## In2BP3 (space group I-4m2)
WC results
remark: doubtful: it includes the strain energy of another functional's geometry
formation energy per atom: 0.1 eV per atom

## TiSiC2 (space group P-4m2)
BEEF-vdW results
formation energy per atom: -0.1 eV per atom

## Sn3S2Se (space group P4/mmm)
SevenNet-l3i5 (machine-learned potential) results
formation energy per atom: -0.4 eV per atom

## InGaSSe2 (space group Cc)
optB88-vdW results
formation energy per atom: -0.6 eV per atom

## Re3Ru5 (space group P-6m2)
GGA-PBEsol results
formation energy per atom: -0.1 eV per atom

## La4Pt2Zn3Ag3 (space group Fmm2)
rev-vdW-DF2 results
remark: doubtful: it includes the strain energy of another functional's geometry
formation energy per atom: -0.6 eV per atom

## Rh2PdAl (space group P4/mmm)
MS2 results
remark: doubtful: it includes the strain energy of another functional's geometry
formation energy per atom: -0.5 eV per atom

## KRbH2F4 (space group I422)
GGA-PBEsol results
formation energy per atom: -2.3 eV per atom

## Zn2PS4 (space group I-42m)
HSE06 results
remark: doubtful: it includes the strain energy of another functional's geometry
formation energy per atom: -0.4 eV per atom

## BaGa2H6 (space group R3m)
r²SCAN+D3(BJ) results
formation energy per atom: -0.2 eV per atom

## Al4Sn2TeS (space group I-4)
r²SCAN results
formation energy per atom: -0.2 eV per atom

## Ca2HfZrGe2O10 (space group P-1)
HSE06 results
formation energy per atom: -2.9 eV per atom